DFT results

LaNbO4 (Pmc2_1) by GGA-PBEsol → crystallographic density Dx 6.036 g/cm^3, average nearest-neighbor distance 2.033 angstrom, lattice parameter a 5.434 angstrom, b-axis lattice constant 5.518 angstrom, lattice parameter c 5.428 angstrom, avg. NN distance at the La site (6 neighbors) 2.468 angstrom [measured: LaNbO4 (monoclinic, C2/c): density 5.906 g/cm³ (powder, X-ray density, XRD unit cell)]
MoSSe (P-6m2) by r²SCAN+D3(BJ) → crystallographic density Dx 5.990 g/cm^3, average nearest-neighbor distance 2.463 angstrom, lattice parameter a 3.232 angstrom, lattice parameter c 12.68 angstrom, avg. NN distance at the Mo site (6 neighbors) 2.463 angstrom
Mo3Ti (Pm-3n) by GGA-PBE → crystallographic density Dx 8.695 g/cm^3, average nearest-neighbor distance 2.596 angstrom, lattice parameter a 5.043 angstrom, avg. NN distance at the Ti site (12 neighbors) 2.819 angstrom
HfZr2N3 (P-3m1) by GGA-PBEsol → crystallographic density Dx 9.574 g/cm^3, average nearest-neighbor distance 2.251 angstrom, lattice parameter a 3.201 angstrom, lattice parameter c 7.877 angstrom, avg. NN distance at the Zr site (6 neighbors) 2.282 angstrom
Sn2SbAuSe5 (P3m1) by GGA-PBE → crystallographic density Dx 6.690 g/cm^3, average nearest-neighbor distance 2.813 angstrom, lattice parameter a 4.131 angstrom, lattice parameter c 15.97 angstrom, mean radius of the first coordination shell around the selenium site 2.995 angstrom
ordered GaSb0.75As0.25 (R3m) by GGA-PBEsol → crystallographic density Dx 5.502 g/cm^3, average nearest-neighbor distance 2.572 angstrom, lattice parameter a 4.250 angstrom, lattice parameter c 41.61 angstrom, avg. NN distance at the Sb site (4 neighbors) 2.627 angstrom
CuBe2As2 (P-3m1) by LDA → crystallographic density Dx 5.590 g/cm^3, average nearest-neighbor distance 2.273 angstrom, lattice parameter a 3.587 angstrom, lattice parameter c 6.167 angstrom, avg. NN distance at the Cu site (6 neighbors) 2.540 angstrom
SrSc2PbO6 (R32) by GGA-PBE → crystallographic density Dx 5.865 g/cm^3, average nearest-neighbor distance 2.112 angstrom, lattice parameter a 5.744 angstrom, lattice parameter c 14.29 angstrom, avg. NN distance at the Pb site (3 neighbors) 2.134 angstrom
CuGaO2 (P3m1) by GGA-PBE → crystallographic density Dx 5.463 g/cm^3, average nearest-neighbor distance 1.925 angstrom, lattice parameter a 3.246 angstrom, lattice parameter c 5.506 angstrom, avg. NN distance at the Cu site (4 neighbors) 2.079 angstrom [measured: CuGaO2 (R-3m): density 6.034 g/cm³ (X-ray)]
AgAlTe2 (Amm2) by PBE+D3(BJ) → crystallographic density Dx 6.208 g/cm^3, average nearest-neighbor distance 2.771 angstrom, lattice parameter a 3.915 angstrom, b-axis lattice constant 3.891 angstrom, lattice parameter c 13.70 angstrom, avg. NN distance at the Ag site (5 neighbors) 2.848 angstrom
SbTaO4 (Cmmm) by GGA-PBEsol → crystallographic density Dx 7.546 g/cm^3, average nearest-neighbor distance 2.028 angstrom, lattice parameter a 7.058 angstrom, b-axis lattice constant 7.200 angstrom, lattice parameter c 3.176 angstrom, avg. NN distance at the Ta site (6 neighbors) 2.009 angstrom [measured: SbTaO4 (stibiotantalite, Pna21): density 7.53 g/cm³]
CsCl-type CsAu (Pm-3m) by GGA-PBE → crystallographic density Dx 6.546 g/cm^3, average nearest-neighbor distance 3.788 angstrom, lattice parameter a 4.374 angstrom, avg. NN distance at the Cs site (8 neighbors) 3.788 angstrom [measured: density 7.065 g/cm³ (CsCl type), a = 4.262 Å (CsCl type)]